Simulation summary

Task: estimate the HISS result for interstitial H near the interface of SiO2 on relaxed Si0.25Ge0.75(001) (8.7 Å into the Si0.25Ge0.75 from interface 1, bonded to 1 Ge + 1 Si at charge +1, bonded to 1 Si at charge -1) (remark: one site in one model; shallow levels aren't counted; its depth differs with its charge).
Answer: lowest-energy charge state with the Fermi level at the Si$_{0.25}$Ge$_{0.75}$ valence band edge 1 e and stable charge state at the CBM of Si$_{0.25}$Ge$_{0.75}$ -1 e